Simulation summary

| Formula | System | Method | Remark | k_B T² d ln k_des/dT for molecular desorption at 250 °C [eV] | Decadic logarithm of the molecular desorption rate constant in s⁻¹ at 150 °C | Decadic logarithm of the molecular desorption rate constant in s⁻¹ at 250 °C |
|---|---|---|---|---|---|---|
| clean copper (110) surface | tetrakis(dimethylamido)hafnium adsorbed on a full inhibitor layer of aniline (bound by aniline → C6H6N* + ½ H2; 3.7 per nm²), less one molecule per cell,, 1.08 nm² supercell | transition-state theory on rev-vdW-DF2//r2SCAN+rVV10 | not checked against measurements; with estimated vibrations | 1.01 | 10.3 | 12.6 |